Computed values

gaseous Zr(CF3)(OMe)3 (name: trimethoxo(trifluoromethyl)zirconium) was studied in binary-encounter-Bethe (BEB) theory on G0W0 levels//ωB97X-D3(BJ) (remark: not checked against measurements), where its Maxwell-averaged electron ionisation rate coefficient ⟨σv⟩ at T$_{e}$ = 2 eV equals 3.4e-16 m³/s, its Maxwell-averaged electron ionisation rate coefficient ⟨σv⟩ at T$_{e}$ = 3 eV equals 3.2e-15 m³/s, its Maxwell-averaged electron ionisation rate coefficient ⟨σv⟩ at T$_{e}$ = 5 eV equals 2.4e-14 m³/s and its Maxwell-averaged electron ionisation rate coefficient ⟨σv⟩ at T$_{e}$ = 10 eV equals 1.4e-13 m³/s.

gaseous GaMe2(CH2SiMe3) (name: dimethyl(trimethylsilylmethyl)gallium) was studied in binary-encounter-Bethe (BEB) theory on G0W0 levels//ωB97X-D3(BJ) (remark: not checked against measurements), where its Maxwell-averaged electron ionisation rate coefficient ⟨σv⟩ at T$_{e}$ = 2 eV equals 6.4e-16 m³/s, its Maxwell-averaged electron ionisation rate coefficient ⟨σv⟩ at T$_{e}$ = 3 eV equals 5.4e-15 m³/s, its Maxwell-averaged electron ionisation rate coefficient ⟨σv⟩ at T$_{e}$ = 5 eV equals 3.6e-14 m³/s and its Maxwell-averaged electron ionisation rate coefficient ⟨σv⟩ at T$_{e}$ = 10 eV equals 1.9e-13 m³/s.

Within binary-encounter-Bethe (BEB) theory on G0W0 levels//ωB97X-D3(BJ), gaseous SiBrI2 (name: bromodiiodosilyl radical) (remark: not checked against measurements) is found to have a Maxwell-averaged electron ionisation rate coefficient ⟨σv⟩ at T$_{e}$ = 2 eV of 9.5e-16 m³/s, a Maxwell-averaged electron ionisation rate coefficient ⟨σv⟩ at T$_{e}$ = 3 eV of 6.9e-15 m³/s, a Maxwell-averaged electron ionisation rate coefficient ⟨σv⟩ at T$_{e}$ = 5 eV of 3.8e-14 m³/s and a Maxwell-averaged electron ionisation rate coefficient ⟨σv⟩ at T$_{e}$ = 10 eV of 1.7e-13 m³/s.

Within binary-encounter-Bethe (BEB) theory on G0W0 levels//ωB97X-D3(BJ), gaseous Mo(O)Me (name: methyloxomolybdenum) (remark: not checked against measurements) is found to have a Maxwell-averaged electron ionisation rate coefficient ⟨σv⟩ at T$_{e}$ = 2 eV of 5.3e-16 m³/s, a Maxwell-averaged electron ionisation rate coefficient ⟨σv⟩ at T$_{e}$ = 3 eV of 3.4e-15 m³/s, a Maxwell-averaged electron ionisation rate coefficient ⟨σv⟩ at T$_{e}$ = 5 eV of 1.8e-14 m³/s and a Maxwell-averaged electron ionisation rate coefficient ⟨σv⟩ at T$_{e}$ = 10 eV of 8.2e-14 m³/s.

Within binary-encounter-Bethe (BEB) theory on G0W0 levels//ωB97X-D3(BJ), gaseous Bi(OH) (name: hydroxobismuth) (remark: not checked against measurements) is found to have a Maxwell-averaged electron ionisation rate coefficient ⟨σv⟩ at T$_{e}$ = 2 eV of 6.5e-16 m³/s, a Maxwell-averaged electron ionisation rate coefficient ⟨σv⟩ at T$_{e}$ = 3 eV of 3.6e-15 m³/s, a Maxwell-averaged electron ionisation rate coefficient ⟨σv⟩ at T$_{e}$ = 5 eV of 1.7e-14 m³/s and a Maxwell-averaged electron ionisation rate coefficient ⟨σv⟩ at T$_{e}$ = 10 eV of 6.6e-14 m³/s.

gaseous GaEt2 (name: diethylgallium) was studied in binary-encounter-Bethe (BEB) theory on G0W0 levels//ωB97X-D3(BJ) (remark: not checked against measurements), where its Maxwell-averaged electron ionisation rate coefficient ⟨σv⟩ at T$_{e}$ = 2 eV equals 8.6e-16 m³/s, its Maxwell-averaged electron ionisation rate coefficient ⟨σv⟩ at T$_{e}$ = 3 eV equals 5e-15 m³/s, its Maxwell-averaged electron ionisation rate coefficient ⟨σv⟩ at T$_{e}$ = 5 eV equals 2.6e-14 m³/s and its Maxwell-averaged electron ionisation rate coefficient ⟨σv⟩ at T$_{e}$ = 10 eV equals 1.2e-13 m³/s.

Within binary-encounter-Bethe (BEB) theory on G0W0 levels//ωB97X-D3(BJ), gaseous SbCl3(OH2) (name: aquatrichloroantimony) (remark: not checked against measurements) is found to have a Maxwell-averaged electron ionisation rate coefficient ⟨σv⟩ at T$_{e}$ = 2 eV of 3.7e-16 m³/s, a Maxwell-averaged electron ionisation rate coefficient ⟨σv⟩ at T$_{e}$ = 3 eV of 3.4e-15 m³/s, a Maxwell-averaged electron ionisation rate coefficient ⟨σv⟩ at T$_{e}$ = 5 eV of 2.4e-14 m³/s and a Maxwell-averaged electron ionisation rate coefficient ⟨σv⟩ at T$_{e}$ = 10 eV of 1.2e-13 m³/s.

gaseous NHF2 (name: difluoroamine) was studied in binary-encounter-Bethe (BEB) theory on G0W0 levels//ωB97X-D3(BJ) (remark: not checked against measurements), where its Maxwell-averaged electron ionisation rate coefficient ⟨σv⟩ at T$_{e}$ = 2 eV equals 1.9e-17 m³/s, its Maxwell-averaged electron ionisation rate coefficient ⟨σv⟩ at T$_{e}$ = 3 eV equals 2.6e-16 m³/s, its Maxwell-averaged electron ionisation rate coefficient ⟨σv⟩ at T$_{e}$ = 5 eV equals 2.6e-15 m³/s and its Maxwell-averaged electron ionisation rate coefficient ⟨σv⟩ at T$_{e}$ = 10 eV equals 1.9e-14 m³/s.

gaseous GaCl3(NH3) (name: amminetrichlorogallium) was studied in binary-encounter-Bethe (BEB) theory on G0W0 levels//ωB97X-D3(BJ) (remark: not checked against measurements), where its Maxwell-averaged electron ionisation rate coefficient ⟨σv⟩ at T$_{e}$ = 2 eV equals 3.3e-16 m³/s, its Maxwell-averaged electron ionisation rate coefficient ⟨σv⟩ at T$_{e}$ = 3 eV equals 3.1e-15 m³/s, its Maxwell-averaged electron ionisation rate coefficient ⟨σv⟩ at T$_{e}$ = 5 eV equals 2.2e-14 m³/s and its Maxwell-averaged electron ionisation rate coefficient ⟨σv⟩ at T$_{e}$ = 10 eV equals 1.1e-13 m³/s.

gaseous AsMe2(NCO) (name: (isocyanato)dimethylarsine) was studied in binary-encounter-Bethe (BEB) theory on G0W0 levels//ωB97X-D3(BJ) (remark: not checked against measurements), where its Maxwell-averaged electron ionisation rate coefficient ⟨σv⟩ at T$_{e}$ = 2 eV equals 3.4e-16 m³/s, its Maxwell-averaged electron ionisation rate coefficient ⟨σv⟩ at T$_{e}$ = 3 eV equals 2.8e-15 m³/s, its Maxwell-averaged electron ionisation rate coefficient ⟨σv⟩ at T$_{e}$ = 5 eV equals 1.8e-14 m³/s and its Maxwell-averaged electron ionisation rate coefficient ⟨σv⟩ at T$_{e}$ = 10 eV equals 9.9e-14 m³/s.

Within binary-encounter-Bethe (BEB) theory on G0W0 levels//ωB97X-D3(BJ), gaseous YEtCl2 (name: dichloro(ethyl)yttrium) (remark: not checked against measurements) is found to have a Maxwell-averaged electron ionisation rate coefficient ⟨σv⟩ at T$_{e}$ = 2 eV of 5.3e-16 m³/s, a Maxwell-averaged electron ionisation rate coefficient ⟨σv⟩ at T$_{e}$ = 3 eV of 4.3e-15 m³/s, a Maxwell-averaged electron ionisation rate coefficient ⟨σv⟩ at T$_{e}$ = 5 eV of 2.7e-14 m³/s and a Maxwell-averaged electron ionisation rate coefficient ⟨σv⟩ at T$_{e}$ = 10 eV of 1.3e-13 m³/s.

Within binary-encounter-Bethe (BEB) theory on G0W0 levels//ωB97X-D3(BJ), gaseous SnMe2(OH) (name: hydroxodimethyltin) (remark: not checked against measurements) is found to have a Maxwell-averaged electron ionisation rate coefficient ⟨σv⟩ at T$_{e}$ = 2 eV of 5.2e-16 m³/s, a Maxwell-averaged electron ionisation rate coefficient ⟨σv⟩ at T$_{e}$ = 3 eV of 3.4e-15 m³/s, a Maxwell-averaged electron ionisation rate coefficient ⟨σv⟩ at T$_{e}$ = 5 eV of 2e-14 m³/s and a Maxwell-averaged electron ionisation rate coefficient ⟨σv⟩ at T$_{e}$ = 10 eV of 9.6e-14 m³/s.

gaseous GaMe2(NEtMe) (name: (ethylmethylamido)dimethylgallium) was studied in binary-encounter-Bethe (BEB) theory on G0W0 levels//ωB97X-D3(BJ) (remark: not checked against measurements), where its Maxwell-averaged electron ionisation rate coefficient ⟨σv⟩ at T$_{e}$ = 2 eV equals 6.5e-16 m³/s, its Maxwell-averaged electron ionisation rate coefficient ⟨σv⟩ at T$_{e}$ = 3 eV equals 4.7e-15 m³/s, its Maxwell-averaged electron ionisation rate coefficient ⟨σv⟩ at T$_{e}$ = 5 eV equals 2.9e-14 m³/s and its Maxwell-averaged electron ionisation rate coefficient ⟨σv⟩ at T$_{e}$ = 10 eV equals 1.5e-13 m³/s.

Within binary-encounter-Bethe (BEB) theory on G0W0 levels//ωB97X-D3(BJ), gaseous InMe2Ph (name: dimethyl(phenyl)indium) (remark: not checked against measurements) is found to have a Maxwell-averaged electron ionisation rate coefficient ⟨σv⟩ at T$_{e}$ = 2 eV of 9.8e-16 m³/s, a Maxwell-averaged electron ionisation rate coefficient ⟨σv⟩ at T$_{e}$ = 3 eV of 6.9e-15 m³/s, a Maxwell-averaged electron ionisation rate coefficient ⟨σv⟩ at T$_{e}$ = 5 eV of 4e-14 m³/s and a Maxwell-averaged electron ionisation rate coefficient ⟨σv⟩ at T$_{e}$ = 10 eV of 1.9e-13 m³/s.

gaseous CuCp(NMe3) (name: (cyclopentadienyl)(trimethylamine)copper) was studied in binary-encounter-Bethe (BEB) theory on G0W0 levels//ωB97X-D3(BJ) (remark: not checked against measurements), where its Maxwell-averaged electron ionisation rate coefficient ⟨σv⟩ at T$_{e}$ = 2 eV equals 1.6e-15 m³/s, its Maxwell-averaged electron ionisation rate coefficient ⟨σv⟩ at T$_{e}$ = 3 eV equals 8.4e-15 m³/s, its Maxwell-averaged electron ionisation rate coefficient ⟨σv⟩ at T$_{e}$ = 5 eV equals 4.3e-14 m³/s and its Maxwell-averaged electron ionisation rate coefficient ⟨σv⟩ at T$_{e}$ = 10 eV equals 2e-13 m³/s.

gaseous RuCpCl(CO) (name: carbonylchloro(cyclopentadienyl)ruthenium) was studied in binary-encounter-Bethe (BEB) theory on G0W0 levels//ωB97X-D3(BJ) (remark: not checked against measurements), where its Maxwell-averaged electron ionisation rate coefficient ⟨σv⟩ at T$_{e}$ = 2 eV equals 1e-15 m³/s, its Maxwell-averaged electron ionisation rate coefficient ⟨σv⟩ at T$_{e}$ = 3 eV equals 6.9e-15 m³/s, its Maxwell-averaged electron ionisation rate coefficient ⟨σv⟩ at T$_{e}$ = 5 eV equals 3.8e-14 m³/s and its Maxwell-averaged electron ionisation rate coefficient ⟨σv⟩ at T$_{e}$ = 10 eV equals 1.8e-13 m³/s.

gaseous Mo(cod)(CO)4 (name: tetracarbonyl(1,5-cyclooctadiene)molybdenum) was studied in binary-encounter-Bethe (BEB) theory on G0W0 levels//ωB97X-D3(BJ) (remark: not checked against measurements), where its Maxwell-averaged electron ionisation rate coefficient ⟨σv⟩ at T$_{e}$ = 2 eV equals 1.9e-15 m³/s, its Maxwell-averaged electron ionisation rate coefficient ⟨σv⟩ at T$_{e}$ = 3 eV equals 1.1e-14 m³/s, its Maxwell-averaged electron ionisation rate coefficient ⟨σv⟩ at T$_{e}$ = 5 eV equals 5.9e-14 m³/s and its Maxwell-averaged electron ionisation rate coefficient ⟨σv⟩ at T$_{e}$ = 10 eV equals 2.8e-13 m³/s.

gaseous Rh(NO) (name: nitrosylrhodium) was studied in binary-encounter-Bethe (BEB) theory on G0W0 levels//ωB97X-D3(BJ) (remark: not checked against measurements), where its Maxwell-averaged electron ionisation rate coefficient ⟨σv⟩ at T$_{e}$ = 2 eV equals 9.9e-16 m³/s, its Maxwell-averaged electron ionisation rate coefficient ⟨σv⟩ at T$_{e}$ = 3 eV equals 5.4e-15 m³/s, its Maxwell-averaged electron ionisation rate coefficient ⟨σv⟩ at T$_{e}$ = 5 eV equals 2.4e-14 m³/s and its Maxwell-averaged electron ionisation rate coefficient ⟨σv⟩ at T$_{e}$ = 10 eV equals 9.5e-14 m³/s.

Within binary-encounter-Bethe (BEB) theory on G0W0 levels//ωB97X-D3(BJ), gaseous As(O)H (name: hydridooxoarsenic) (remark: not checked against measurements) is found to have a Maxwell-averaged electron ionisation rate coefficient ⟨σv⟩ at T$_{e}$ = 2 eV of 1.3e-16 m³/s, a Maxwell-averaged electron ionisation rate coefficient ⟨σv⟩ at T$_{e}$ = 3 eV of 1.2e-15 m³/s, a Maxwell-averaged electron ionisation rate coefficient ⟨σv⟩ at T$_{e}$ = 5 eV of 7.7e-15 m³/s and a Maxwell-averaged electron ionisation rate coefficient ⟨σv⟩ at T$_{e}$ = 10 eV of 4e-14 m³/s.

Within binary-encounter-Bethe (BEB) theory on G0W0 levels//ωB97X-D3(BJ), gaseous SnH2Me2 (name: dihydridodimethyltin) (remark: not checked against measurements) is found to have a Maxwell-averaged electron ionisation rate coefficient ⟨σv⟩ at T$_{e}$ = 2 eV of 2.9e-16 m³/s, a Maxwell-averaged electron ionisation rate coefficient ⟨σv⟩ at T$_{e}$ = 3 eV of 2.5e-15 m³/s, a Maxwell-averaged electron ionisation rate coefficient ⟨σv⟩ at T$_{e}$ = 5 eV of 1.7e-14 m³/s and a Maxwell-averaged electron ionisation rate coefficient ⟨σv⟩ at T$_{e}$ = 10 eV of 8.7e-14 m³/s.

gaseous ZnMe(NMe2) (name: (dimethylamido)(methyl)zinc) was studied in binary-encounter-Bethe (BEB) theory on G0W0 levels//ωB97X-D3(BJ) (remark: not checked against measurements), where its Maxwell-averaged electron ionisation rate coefficient ⟨σv⟩ at T$_{e}$ = 2 eV equals 5.8e-16 m³/s, its Maxwell-averaged electron ionisation rate coefficient ⟨σv⟩ at T$_{e}$ = 3 eV equals 3.7e-15 m³/s, its Maxwell-averaged electron ionisation rate coefficient ⟨σv⟩ at T$_{e}$ = 5 eV equals 2.1e-14 m³/s and its Maxwell-averaged electron ionisation rate coefficient ⟨σv⟩ at T$_{e}$ = 10 eV equals 1e-13 m³/s.

Within binary-encounter-Bethe (BEB) theory on G0W0 levels//ωB97X-D3(BJ), gaseous ZnMe(NiPr2) (name: (diisopropylamido)(methyl)zinc) (remark: not checked against measurements) is found to have a Maxwell-averaged electron ionisation rate coefficient ⟨σv⟩ at T$_{e}$ = 2 eV of 8.2e-16 m³/s, a Maxwell-averaged electron ionisation rate coefficient ⟨σv⟩ at T$_{e}$ = 3 eV of 5.7e-15 m³/s, a Maxwell-averaged electron ionisation rate coefficient ⟨σv⟩ at T$_{e}$ = 5 eV of 3.5e-14 m³/s and a Maxwell-averaged electron ionisation rate coefficient ⟨σv⟩ at T$_{e}$ = 10 eV of 1.8e-13 m³/s.

gaseous NbF5(thf) (name: pentafluoro(tetrahydrofuran)niobium) was studied in binary-encounter-Bethe (BEB) theory on G0W0 levels//ωB97X-D3(BJ) (remark: not checked against measurements), where its Maxwell-averaged electron ionisation rate coefficient ⟨σv⟩ at T$_{e}$ = 2 eV equals 1.2e-16 m³/s, its Maxwell-averaged electron ionisation rate coefficient ⟨σv⟩ at T$_{e}$ = 3 eV equals 1.6e-15 m³/s, its Maxwell-averaged electron ionisation rate coefficient ⟨σv⟩ at T$_{e}$ = 5 eV equals 1.5e-14 m³/s and its Maxwell-averaged electron ionisation rate coefficient ⟨σv⟩ at T$_{e}$ = 10 eV equals 1.1e-13 m³/s.

gaseous Si(vinyl)F2 (name: difluoro(vinyl)silicon) was studied in binary-encounter-Bethe (BEB) theory on G0W0 levels//ωB97X-D3(BJ) (remark: not checked against measurements), where its Maxwell-averaged electron ionisation rate coefficient ⟨σv⟩ at T$_{e}$ = 2 eV equals 1.9e-16 m³/s, its Maxwell-averaged electron ionisation rate coefficient ⟨σv⟩ at T$_{e}$ = 3 eV equals 1.5e-15 m³/s, its Maxwell-averaged electron ionisation rate coefficient ⟨σv⟩ at T$_{e}$ = 5 eV equals 1e-14 m³/s and its Maxwell-averaged electron ionisation rate coefficient ⟨σv⟩ at T$_{e}$ = 10 eV equals 5.9e-14 m³/s.

Within binary-encounter-Bethe (BEB) theory on G0W0 levels//ωB97X-D3(BJ), gaseous In(C5Me5)Me2 (name: dimethyl(pentamethylcyclopentadienyl)indium) (remark: not checked against measurements) is found to have a Maxwell-averaged electron ionisation rate coefficient ⟨σv⟩ at T$_{e}$ = 2 eV of 2e-15 m³/s, a Maxwell-averaged electron ionisation rate coefficient ⟨σv⟩ at T$_{e}$ = 3 eV of 1.2e-14 m³/s, a Maxwell-averaged electron ionisation rate coefficient ⟨σv⟩ at T$_{e}$ = 5 eV of 6.3e-14 m³/s and a Maxwell-averaged electron ionisation rate coefficient ⟨σv⟩ at T$_{e}$ = 10 eV of 2.9e-13 m³/s.

gaseous ZrCl3(StBu) (name: (tert-butanethiolato)trichlorozirconium) was studied in binary-encounter-Bethe (BEB) theory on G0W0 levels//ωB97X-D3(BJ) (remark: not checked against measurements), where its Maxwell-averaged electron ionisation rate coefficient ⟨σv⟩ at T$_{e}$ = 2 eV equals 6.5e-16 m³/s, its Maxwell-averaged electron ionisation rate coefficient ⟨σv⟩ at T$_{e}$ = 3 eV equals 5.8e-15 m³/s, its Maxwell-averaged electron ionisation rate coefficient ⟨σv⟩ at T$_{e}$ = 5 eV equals 4e-14 m³/s and its Maxwell-averaged electron ionisation rate coefficient ⟨σv⟩ at T$_{e}$ = 10 eV equals 2.1e-13 m³/s.

Within binary-encounter-Bethe (BEB) theory on G0W0 levels//ωB97X-D3(BJ), gaseous Zn(vinyl)2 (name: divinylzinc) (remark: not checked against measurements) is found to have a Maxwell-averaged electron ionisation rate coefficient ⟨σv⟩ at T$_{e}$ = 2 eV of 4.2e-16 m³/s, a Maxwell-averaged electron ionisation rate coefficient ⟨σv⟩ at T$_{e}$ = 3 eV of 3.2e-15 m³/s, a Maxwell-averaged electron ionisation rate coefficient ⟨σv⟩ at T$_{e}$ = 5 eV of 1.9e-14 m³/s and a Maxwell-averaged electron ionisation rate coefficient ⟨σv⟩ at T$_{e}$ = 10 eV of 9.5e-14 m³/s.

gaseous SnH2(py) (name: dihydrido(pyridine)tin) was studied in binary-encounter-Bethe (BEB) theory on G0W0 levels//ωB97X-D3(BJ) (remark: not checked against measurements), where its Maxwell-averaged electron ionisation rate coefficient ⟨σv⟩ at T$_{e}$ = 2 eV equals 1.6e-15 m³/s, its Maxwell-averaged electron ionisation rate coefficient ⟨σv⟩ at T$_{e}$ = 3 eV equals 8.4e-15 m³/s, its Maxwell-averaged electron ionisation rate coefficient ⟨σv⟩ at T$_{e}$ = 5 eV equals 3.9e-14 m³/s and its Maxwell-averaged electron ionisation rate coefficient ⟨σv⟩ at T$_{e}$ = 10 eV equals 1.6e-13 m³/s.

Within binary-encounter-Bethe (BEB) theory on G0W0 levels//ωB97X-D3(BJ), gaseous Ni(MeCp)(allyl) (name: (allyl)(methylcyclopentadienyl)nickel) (remark: not checked against measurements) is found to have a Maxwell-averaged electron ionisation rate coefficient ⟨σv⟩ at T$_{e}$ = 2 eV of 1.3e-15 m³/s, a Maxwell-averaged electron ionisation rate coefficient ⟨σv⟩ at T$_{e}$ = 3 eV of 7.8e-15 m³/s, a Maxwell-averaged electron ionisation rate coefficient ⟨σv⟩ at T$_{e}$ = 5 eV of 4.2e-14 m³/s and a Maxwell-averaged electron ionisation rate coefficient ⟨σv⟩ at T$_{e}$ = 10 eV of 2e-13 m³/s.

Within binary-encounter-Bethe (BEB) theory on G0W0 levels//ωB97X-D3(BJ), gaseous TeH(NHMe) (name: hydrido(methylamido)tellurium) (remark: not checked against measurements) is found to have a Maxwell-averaged electron ionisation rate coefficient ⟨σv⟩ at T$_{e}$ = 2 eV of 7.5e-16 m³/s, a Maxwell-averaged electron ionisation rate coefficient ⟨σv⟩ at T$_{e}$ = 3 eV of 4.6e-15 m³/s, a Maxwell-averaged electron ionisation rate coefficient ⟨σv⟩ at T$_{e}$ = 5 eV of 2.3e-14 m³/s and a Maxwell-averaged electron ionisation rate coefficient ⟨σv⟩ at T$_{e}$ = 10 eV of 9.9e-14 m³/s.

Within binary-encounter-Bethe (BEB) theory on G0W0 levels//ωB97X-D3(BJ), gaseous Y(NH2)(OEt)2 (name: amidodiethoxoyttrium) (remark: not checked against measurements) is found to have a Maxwell-averaged electron ionisation rate coefficient ⟨σv⟩ at T$_{e}$ = 2 eV of 7.3e-16 m³/s, a Maxwell-averaged electron ionisation rate coefficient ⟨σv⟩ at T$_{e}$ = 3 eV of 5.4e-15 m³/s, a Maxwell-averaged electron ionisation rate coefficient ⟨σv⟩ at T$_{e}$ = 5 eV of 3.3e-14 m³/s and a Maxwell-averaged electron ionisation rate coefficient ⟨σv⟩ at T$_{e}$ = 10 eV of 1.7e-13 m³/s.

Within binary-encounter-Bethe (BEB) theory on G0W0 levels//ωB97X-D3(BJ), gaseous Co(CO)2(NO)(CNMe) (name: dicarbonyl(methyl isocyanide)(nitrosyl)cobalt) (remark: not checked against measurements; spin-contaminated) is found to have a Maxwell-averaged electron ionisation rate coefficient ⟨σv⟩ at T$_{e}$ = 2 eV of 7.4e-16 m³/s, a Maxwell-averaged electron ionisation rate coefficient ⟨σv⟩ at T$_{e}$ = 3 eV of 4.4e-15 m³/s, a Maxwell-averaged electron ionisation rate coefficient ⟨σv⟩ at T$_{e}$ = 5 eV of 2.4e-14 m³/s and a Maxwell-averaged electron ionisation rate coefficient ⟨σv⟩ at T$_{e}$ = 10 eV of 1.2e-13 m³/s.